{"compound": "Zn4GeSiO8", "space_group": "#156", "method": "DFT-PBEsol", "static dielectric constant": 13.2}
{"compound": "GaAlP2", "space_group": "P3m1", "method": "DFT-PBEsol", "static dielectric constant": 11.6}
{"compound": "YAl4N5", "space_group": "#12", "method": "DFT-PBEsol", "static dielectric constant": 31.5}
{"compound": "ordered Sc0.5Al0.5N", "space_group": "#166", "method": "DFT-PBEsol", "static dielectric constant": 31.4}
{"compound": "B3As2Sb", "space_group": "#156", "method": "DFT-PBEsol", "static dielectric constant": 10.8}
{"compound": "CaIn2Te4", "space_group": "#82", "method": "DFT-PBEsol", "static dielectric constant": 15.7}
{"compound": "ordered Mg0.5Zn0.5O", "space_group": "#160", "system": "+1.6% biaxial (0001) strain at constant perpendicular cell length", "method": "DFT-PBEsol", "static dielectric constant": 8.1}
{"compound": "delafossite copper scandium oxide", "space_group": "#166", "method": "DFT-PBEsol", "static dielectric constant": 13.5}
{"compound": "SrMg2As2", "space_group": "#164", "system": "at the lattice parameters of CaMg2As2", "method": "DFT-PBE", "static dielectric constant": 13.9}
{"compound": "BaPbTi2O6", "space_group": "#38", "method": "DFT-PBEsol", "static dielectric constant": 108.9}
{"compound": "rock-salt lithium chloride", "system": "(110) in-plane biaxial strain of +4.5%", "method": "DFT-PBEsol", "static dielectric constant": 19.7, "experiment": "unstrained LiCl (Fm-3m): static permittivity = 10.62"}
{"compound": "ScI3O9", "space_group": "#173", "method": "DFT-r2SCAN", "remark": "doubtful: this method may have relaxed the cell to another structure than the given one", "static dielectric constant": 8.3}
{"compound": "Li4NH", "space_group": "I41/a", "method": "DFT-PBEsol", "static dielectric constant": 11.8}
{"compound": "ytterbium dihydride", "space_group": "#62", "system": "-1% [100] uniaxial strain", "method": "DFT-PBEsol", "static dielectric constant": 9.2}
{"compound": "HAlO2", "space_group": "#62", "system": "at the lattice parameters of HGaO2", "method": "DFT-PBEsol", "static dielectric constant": 9.7}
{"compound": "zinc-blende aluminum phosphide", "system": "+2.25% biaxial (001) strain at constant perpendicular cell length", "method": "DFT-PBE", "static dielectric constant": 10.7, "experiment": "unstrained AlP (zincblende, F-43m): static permittivity = 9.8"}
{"compound": "WS2", "space_group": "P63/mmc", "system": "+0.5% biaxial strain in the (0001) plane", "method": "PBE+D3(BJ)", "static dielectric constant": 11.7}
{"compound": "Be3ZnSe4", "space_group": "#160", "system": "at the lattice parameters of Be3ZnS4", "method": "DFT-PBEsol", "static dielectric constant": 7.8}
{"compound": "hafnium germanate", "space_group": "#65", "method": "DFT-PBEsol", "static dielectric constant": 20.4}
{"compound": "HfTiCl8", "space_group": "P2", "system": "+3% uniaxial strain along [001], other dimensions held", "method": "PBE+D3(BJ)", "static dielectric constant": 6.0}
{"compound": "CaZn2P2", "space_group": "P-3m1", "system": "-3% uniaxial strain along [0001], other dimensions held", "method": "DFT-PBEsol", "remark": "doubtful", "static dielectric constant": 18.1}
{"compound": "ScInAl2O6", "space_group": "#164", "method": "DFT-PBE", "static dielectric constant": 13.8}
{"compound": "spinel sodium molybdate", "system": "(111) in-plane biaxial strain of +1.5%", "method": "DFT-PBE", "static dielectric constant": 7.0, "experiment": "unstrained Na2MoO4 (α, Fd-3m): static permittivity = 4.1 (ceramic, at 13.394 GHz, sintered at 660 °C)"}
{"compound": "In3ScAl2N6", "space_group": "#157", "system": "-2.4% [11-20] uniaxial strain", "method": "DFT-PBE", "remark": "doubtful", "static dielectric constant": 11.8}
{"compound": "ordered Mg0.875Zn0.125S", "space_group": "#65", "method": "DFT-PBEsol", "static dielectric constant": 18.6}
{"compound": "4H-silicon carbide", "space_group": "#186", "system": "external pressure of 2 GPa", "method": "DFT-PBEsol", "static dielectric constant": 10.6, "experiment": "SiC (4H, P63mc) at ambient pressure: static permittivity = 9.8 (300 K)"}
{"compound": "rock-salt magnesium sulfide", "system": "(001) in-plane biaxial strain of +1%", "method": "DFT (LDA)", "static dielectric constant": 14.9, "experiment": "unstrained MgS (rock salt, Fm-3m): static permittivity = 11"}
{"compound": "KI", "space_group": "Pm-3m", "system": "+2.4% biaxial strain in the (110) plane", "method": "DFT-PBEsol", "static dielectric constant": 10.7, "experiment": "unstrained KI (NaCl structure, Fm-3m): static permittivity = 5.18 (350 K)"}
{"compound": "magnesium chloride", "space_group": "#115", "method": "PBE+D3(BJ)", "static dielectric constant": 4.9}
{"compound": "ordered Hf0.5Zr0.5O2", "space_group": "#115", "method": "DFT-PBE", "static dielectric constant": 137.9, "experiment": "Hf0.5Zr0.5O2 (alloy, Pca21): static permittivity = 36 (10 nm film, 1 kHz, zero bias, oxygen-rich (10 s ozone dose), ferroelectric, small-signal capacitance)"}
{"compound": "wurtzite H4NF", "system": "applied [1-100]–[0001] shear of +2.25%", "method": "DFT-PBE", "static dielectric constant": 4.0}
{"compound": "α-lithium aluminate", "system": "(0001) in-plane biaxial strain of +0.75%", "method": "DFT-PBEsol", "static dielectric constant": 11.7}